DFT results

## CaScAu$_4$, (110) slab, approximately 10 Å thick, with Cu on the outermost Au sites
HSE06 results
computed band gap: 0.00 eV

## (100)-oriented tetragonal BaRuZnP surface (P4/nmm), 4.0-Å-thick slab
optB88-vdW results
workfunction: 3.55 eV

## Sr4AsPClBr (P2/m)
PBEsol results
transverse sound velocity v$_t$ of the polycrystalline aggregate: 2.251 km s⁻¹
Debye characteristic temperature from elastic data: 238.0 K

## YRhGa (Pnma)
r2SCAN results
unit-cell parameter a: 6.795 Å
unit cell dimension b: 4.310 Å
lattice parameter c: 7.715 Å

## rhombohedral NaAg$_3$ZrSe$_3$S (R3m)
GAM results
directionally averaged hole effective mass (harmonic mean): 0.782 mₑ
isotropic shear modulus μ (Hill approximation): 9.22 GPa
polycrystalline Young's modulus (Hill): 24.21 GPa
highest Γ-point phonon frequency of the simulation cell: 331.8 cm^-1
mixing energy relative to NaAg$_3$ZrSe$_4$ and NaAg$_3$ZrS$_4$ in the P$\bar{4}$3m structure: -1.302 meV atom⁻¹
ν$_{VRH}$: 0.312

## Mg2LaZn4 (I4/mmm), (100) surface, 6.9 Å film
BEEF-vdW results
remark: doubtful
N(E) within ~0.2 eV of E$_F$: 0.810 states/eV per atom

## Cu2CdSiS2Se2 (C2), Zn substituting for Cd, 1 in 4
PBEsol+D3 results
remark: doubtful: it includes the strain energy of another functional's geometry
energy of substitution: 0.06 eV

## sodium hexachloropalladate(IV) (Na$_2$PdCl$_6$), neutral Na$_\text{Pd}$ defect in a sheet, supercell size: 36 atoms
HSE06 results
computed max. energy gap near E$_F$: 1.986 eV
computed HOMO-LUMO energy gap ΔE$_{HL}$: 0.145 eV
total spin moment m$_s$ of the cell: 3 Bohr magnetons
largest local spin magnetic moment μ$_{spin}$: 0.457 Bohr magnetons

## triclinic La$_6$PtSe$_3$S$_2$ (P$\bar{1}$)
MS-PBEl results
N(E) within ~0.4 eV of E$_F$: 0.583 states/eV per atom

## Mg2Cd3STe4 (Cm)
PBEsol results
Debye characteristic temperature from elastic data: 177.3 K

## tetragonal ZrNi$_4$P$_2$ (P4$_2$/mnm), Nb$_\text{Zr}$ defect, on 1 of 4 sublattice sites
r2SCAN results
unit-cell parameter a: 6.873 Å
lattice parameter c: 3.532 Å
average nearest-neighbor distance at the 18-coordinate dopant site: 2.900 Å
ΔV$_{atom}$/V$_{atom}$: -0.984 %

## CuCd6InO8 (P-42m), neutral Cd vacancy (site 3 of 3), 32-atom cell, from the pure elements
HSE06 results
remark: doubtful: it includes the strain energy of another functional's geometry
defect formation energy: 1.93 eV

## Mg4TiPt5 (P4/mmm)
v2-sregTM results
computed band gap: 0.00 eV

## YScGe2 (Pmc21)
BLYP results
N(E) within ~0.2 eV of E$_F$: 0.508 states/eV per atom

## TaNb5As2P4 (P1), W substituting for Ta, 1 in 4
HSE06 results
remark: doubtful: the cell isn't fully relaxed
computed HOMO-LUMO energy gap ΔE$_{HL}$: 0.000 eV

## orthorhombic CaScHf$_2$N$_4$ (Imma), neutral V$_\text{Hf}$ defect (site 2 of 2), supercell size: 32 atoms
r2SCAN results
N(E) within ~0.4 eV of E$_F$: 0.094 states/eV per atom

## (010)-oriented monoclinic YScFe$_2$CGe$_2$ surface (Cm), 9.6-Å-thick slab
PBEsol results
net magnetic moment μ: 0.13 μB per atom

## D022 NbPd$_3$ (I4/mmm), Al$_\text{Nb}$ defect, on 1 of 9 sublattice sites
HSE06 results
energy of substitution: -0.81 eV

## trigonal BaTiV$_2$O$_8$ (P$\bar{3}$m1)
r2SCAN results
average volume per atom: 15.6 A^3/atom

## orthorhombic TiRhAs (Pnma), Sc$_\text{Ti}$ defect, on 1 of 8 sublattice sites
r2SCAN results
energy of substitution: -0.68 eV

## monoclinic CsCaMnCl$_6$ (C2), neutral Cl$_\text{i}$ defect, supercell size: 27 atoms
PBEsol results
computed HOMO-LUMO energy gap ΔE$_{HL}$: 0.269 eV

## (101)-oriented tetragonal AcZnAsO surface (P4/nmm), 11.3-Å-thick slab
PBEsol results
surface energy per unit area: 0.83 J m⁻²

## cubic V$_3$Ir (Fm$\bar{3}$m)
PBEsol results
heat of formation: -0.42 eV per atom

## InSn$_2$, (001) slab, approximately 7 Å thick, with Sb on the outermost Sn sites
PBEsol+SOC results
workfunction: 4.53 eV

## tetragonal BaSr$_4$Zn (P4/mmm), Al$_\text{Zn}$ defect, on 1 of 4 sublattice sites
MACE-MPA-0 (machine-learned potential) results
energy of substitution: 0.15 eV

## VTlF$_2$, (11$\bar{2}$0) slab, about 10 Å thick, orientation given in the ordered crystal's axes, with aluminum in place of the outermost thallium
r2SCAN results
workfunction: 3.13 eV

## monoclinic Sn$_2$GeZnO$_4$ (Pm)
SCAN+rVV10 results
heat of formation: -1.30 eV per atom

## orthorhombic AuAl (Pnma)
r²SCAN+SOC results
remark: doubtful: the cell's symmetry or starting geometry may have kept it from a lower structure
N(E) within ~0.4 eV of E$_F$: 0.213 states/eV per atom

## Hf2Zr2Ti3N7 (R3m)
r2SCAN results
heat of formation: -1.89 eV per atom

## Pt$_4$NiCu$_4$, (001) slab, about 7 Å thick, orientation given in the ordered crystal's axes, with silver in place of the outermost copper
PBEsol results
workfunction: 5.05 eV

## YRu6As4 (P-6m2), neutral Y interstitial, 33-atom cell
r2SCAN results
maximum atomic displacement in the host lattice: 1.221 Å

## rhombohedral H$_3$OBr (R3m), two-dimensional structure, number of layers: 3
TASK results
remark: doubtful
IP: 8.10 eV